DFT results

the 2nd intermediate of Ga-Sb scission in GaSb wet etching (etchant HF, water solvent, cluster model GaCl₂(H₂O)-SbH₂) (3 further explicit waters, etchant at 1 mol/L, a path on which the metal first binds the new group; at this point: with the bond whole and a new group other than water on the metal) was studied in B3LYP-D4/C-PCM, where its interatomic distance r(Ga-Sb) for the bond to the departing group equals 3.265 angstrom and its bond angle between the newly attached and departing groups equals 81 deg.
the first transition state for cleavage of the Ga–Sb bond in the GaSb cluster model GaCl₂(H₂O)-SbH₂ by OH⁻ in aqueous solution (3 further explicit waters, etchant at 1 mol/L, hydrolysis; at this point: Ga-O forms and Ga-Sb breaks) was studied in B3LYP-D4/C-PCM, where its interatomic distance r(Ga-Sb) for the bond to the departing group equals 3.478 angstrom, its abs(ν_imag) equals 113 1/cm, its incipient Ga–O bond length equals 1.968 angstrom and its angle θ between the incipient bond and the bond to the leaving group (LG) equals 74 deg.